Computed values

ωB97X-D3(BJ) predicts that gaseous Hf(MeCp)2(OMe) (name: methoxobis(methylcyclopentadienyl)hafnium) has a ZPE correction of 7.256 eV. ωB97X-D3(BJ) predicts that gaseous Sn(SiH3)⁺ (singlet, cation of: (silyl)tin) has a ZPE correction of 0.647 eV, a lowest normal-mode frequency (harmonic) of 297 1/cm and a max. harmonic vib. freq. of 2280 1/cm. ωB97X-D3(BJ) predicts that gaseous AlHEt⁻ (singlet, anion of: ethylhydridoaluminium) has a ZPE correction of 1.849 eV. ωB97X-D3(BJ) gives gaseous GaHEt⁻ (singlet, anion of: ethylhydridogallium) a ZPE correction of 1.838 eV. ωB97X-D3(BJ) gives gaseous TeI3⁻ (singlet, anion of: tellurium triiodide) a ZPE correction of 0.042 eV. ωB97X-D3(BJ) predicts that gaseous ZrCl2(OH)⁺ (singlet, cation of: dichloro(hydroxo)zirconium) has a ZPE correction of 0.428 eV, a lowest normal-mode frequency (harmonic) of 92 1/cm and a max. harmonic vib. freq. of 3861 1/cm. ωB97X-D3(BJ) gives gaseous Ge2⁻ (doublet, anion of: digermanium) a ZPE correction of 0.022 eV and a harmonic wavenumber (ω$_{e}$) of 362 1/cm. ωB97X-D3(BJ) gives gaseous [(TaCl5)2]⁻ (doublet, anion of: tantalum pentachloride dimer) a ZPE correction of 0.374 eV. ωB97X-D3(BJ) predicts that gaseous AgCl(CNMe) (name: chloro(methyl isocyanide)silver) has a ZPE correction of 1.323 eV, a lowest normal-mode frequency (harmonic) of 42 1/cm and a max. harmonic vib. freq. of 3185 1/cm. ωB97X-D3(BJ) gives gaseous Ga(OH)3 (name: trihydroxogallium) a ZPE correction of 1.118 eV, a lowest normal-mode frequency (harmonic) of 174 1/cm and a max. harmonic vib. freq. of 3906 1/cm. ωB97X-D3(BJ) gives gaseous Mo(NtBu)2(OH)⁺ (singlet, cation of: bis(tert-butylimido)(hydroxo)molybdenum) a ZPE correction of 7.324 eV. ωB97X-D3(BJ) predicts that gaseous WBr6⁺ (doublet, rearranged, cation of: tungsten hexabromide) has a ZPE correction of 0.148 eV, a lowest normal-mode frequency (harmonic) of 33 1/cm and a max. harmonic vib. freq. of 346 1/cm. ωB97X-D3(BJ) gives gaseous LaO(OH) (name: hydroxooxolanthanum) a ZPE correction of 0.389 eV. ωB97X-D3(BJ) predicts that gaseous CoClBr2 (name: dibromochlorocobalt) has a ZPE correction of 0.084 eV. ωB97X-D3(BJ) predicts that gaseous Rh(NMe2)2⁻ (singlet, anion of: bis(dimethylamido)rhodium) (remark: a ground state's spin is unsure) has a ZPE correction of 4.382 eV. ωB97X-D3(BJ) predicts that gaseous Nb(NH2)2 (name: diamidoniobium) has a ZPE correction of 1.313 eV, a lowest normal-mode frequency (harmonic) of 134 1/cm and a max. harmonic vib. freq. of 3652 1/cm. ωB97X-D3(BJ) predicts that gaseous Ge(OH)(OiPr)⁺ (doublet, cation of: hydroxo(isopropoxo)germanium) has a ZPE correction of 3.036 eV. ωB97X-D3(BJ) predicts that gaseous NbBr3⁺ (doublet, cation of: niobium tribromide) has a ZPE correction of 0.078 eV. ωB97X-D3(BJ) predicts that gaseous InMe(Me-amd)⁻ (singlet, anion of: (N,N'-dimethylacetamidinato)(methyl)indium) has a ZPE correction of 4.445 eV. ωB97X-D3(BJ) gives gaseous BClBr2⁻ (doublet, anion of: dibromochloroborane) a ZPE correction of 0.145 eV. ωB97X-D3(BJ) gives gaseous B(vinyl)Cl2⁺ (doublet, cation of: dichloro(vinyl)borane) a ZPE correction of 1.285 eV, a lowest normal-mode frequency (harmonic) of 89 1/cm and a max. harmonic vib. freq. of 3234 1/cm. ωB97X-D3(BJ) gives gaseous HfCl2(OMe)2⁺ (doublet, cation of: dichlorodimethoxohafnium) a ZPE correction of 2.248 eV. ωB97X-D3(BJ) predicts that gaseous WO2F2⁺ (doublet, cation of: difluorodioxotungsten) has a ZPE correction of 0.269 eV, a lowest normal-mode frequency (harmonic) of 185 1/cm and a max. harmonic vib. freq. of 1047 1/cm. ωB97X-D3(BJ) gives gaseous CF2I (name: difluoroiodomethyl radical) a ZPE correction of 0.257 eV. ωB97X-D3(BJ) predicts that gaseous SiH3(NH2)⁺ (doublet, cation of: aminosilane) has a ZPE correction of 1.337 eV, a lowest normal-mode frequency (harmonic) of 110 1/cm and a max. harmonic vib. freq. of 3544 1/cm. ωB97X-D3(BJ) predicts that gaseous Rh(CO)(NH3)⁻ (singlet, anion of: ammine(carbonyl)rhodium) has a ZPE correction of 1.222 eV, a lowest normal-mode frequency (harmonic) of 82 1/cm and a max. harmonic vib. freq. of 3611 1/cm. ωB97X-D3(BJ) gives gaseous Cu(OH)2 (name: dihydroxocopper) a ZPE correction of 0.708 eV, a lowest normal-mode frequency (harmonic) of 104 1/cm and a max. harmonic vib. freq. of 3888 1/cm. ωB97X-D3(BJ) predicts that gaseous GeHF3 (name: trifluorogermane) has a ZPE correction of 0.419 eV, a lowest normal-mode frequency (harmonic) of 229 1/cm and a max. harmonic vib. freq. of 2302 1/cm. ωB97X-D3(BJ) gives gaseous C2H3Cl⁻ (doublet, in loosely held pieces, anion of: chloroethylene) (remark: the ion is at best metastable) a ZPE correction of 1.020 eV, a lowest normal-mode frequency (harmonic) of 80 1/cm and a max. harmonic vib. freq. of 3138 1/cm. ωB97X-D3(BJ) gives gaseous TiCl4(CO) (name: carbonyltetrachlorotitanium) a ZPE correction of 0.346 eV, a lowest normal-mode frequency (harmonic) of 47 1/cm and a max. harmonic vib. freq. of 2277 1/cm. ωB97X-D3(BJ) predicts that gaseous Co(NMe2)2⁺ (quintet, cation of: bis(dimethylamido)cobalt) (remark: a ground state's spin is unsure) has a ZPE correction of 4.431 eV. ωB97X-D3(BJ) gives gaseous HNSi⁻ (doublet, anion of: iminosilylene) (remark: more diffuse functions might bind the anion more; the ion is at best metastable) a ZPE correction of 0.319 eV.